Q: What does r²SCAN give for an N dangling bond (backed by three Ga) with added F near the interface of Al2SiO5 on GaN(0001) (1.2 Å into the GaN from interface 2, the N face, (000-1), of GaN against Al2SiO5) (remark: one site in one model; one charge is only metastable; a lower structure may be missing; the passivant doesn't stay bonded at the defect; the defect moves or rebonds away from this site; its depth differs with its charge; the same calculation in HSE06 missed its lab check)?
A: The ε(0/-1) − E_VBM, GaN is -0.47 eV.

Q: What does TASK give for nitrogen vacancy near the SiO2/GaN(1-100) interface (z = 0.5 Å into GaN, with z = 0 at interface 1) (remark: one site in one model; a metastable level in HSE06; the defect moves or rebonds away from this site; includes a wider rearrangement of the stack; the same calculation in HSE06 missed its lab check)?
A: The ε(+3/+2) − E_VBM, GaN is 1.64 eV.

Q: What does HSE06 give for (V_N + O) near the interface of polar-oriented GaN with overlying Si3N4 (GaN(000-1)/a-Si3N4, N face, interface 2, distance 1.4 Å into a-Si3N4) (remark: one site in one model; a metastable level; this method missed its lab check)?
A: The ε(0/-1) − E_VBM, GaN is 1.39 eV.

Q: What does TASK give for a Ga vacancy near the interface of pseudomorphic Al0.5Ga0.5N on GaN(0001) (3.5 Å into the Al0.5Ga0.5N from interface 2, the N face, (000-1), of GaN against Al0.5Ga0.5N, at a site bonded to 4 N) (remark: one site in one model; one charge is only metastable; the defect moves or rebonds away from this site; the same calculation in HSE06 missed its lab check)?
A: The ε(+4/+3) − E_VBM, GaN is -0.72 eV and the ε(+3/0) − E_VBM, GaN is -0.23 eV.